DFT results

## Au2Sn2Sb [Cmc21], (010) surface, 6.3 Å film
PET-OMAD-S (machine-learned potential) results
E_surf: 0.55 J/m^2

## CoPt2 [Cmcm], (001) surface, 3.8 Å film
DFT-PBEsol results
calculated Eg: 0.00 eV

## lanthanum lutetium oxide [R-3, rhombohedral], (10-11)-oriented surface, 9.6 Å thick film
TASK results
ionisation energy: 3.67 eV

## PdAuSn6Sb2, (100) film, about 12 Å thick (on the ordered crystal's own axes), with In for the outermost Sn
DFT-PBEsol results
remark: doubtful: the cells may differ in a second way, such as a distortion that only some of them made, so their differences needn't come from the stated change
mean NN distance: 2.782 angstrom
out-of-plane distance between the outermost atoms: 8.947 angstrom
distance from a substituted site to the nearest host atom in the film: 2.861 angstrom

## Ag2GeS2Se [Cmc21], (110) surface, 18.0 Å film
DFT (r2SCAN) results
electron affinity χ: 4.68 eV

## Rb4Cd2PbSn [Amm2]
MACE-MPA-0 (machine-learned potential) results
elastic Debye temperature θD: 105.3 K

## In2AlP3 [C2221], neutral P vacancy (next to 2 Al and 2 In), 24-atom cell, from the pure elements
DFT (LDA) results
remark: doubtful: it includes the strain energy of another functional's geometry
formation energy E_f: 3.32 eV

## ordered Ga0.75Al0.25P0.375As0.625 [Pm, monoclinic], neutral Al-on-P antisite defect (Al_P) (site 1 of 3), 32-atom simulation cell
DFT (LDA) results
highest spin moment of any atom: 0.000 μB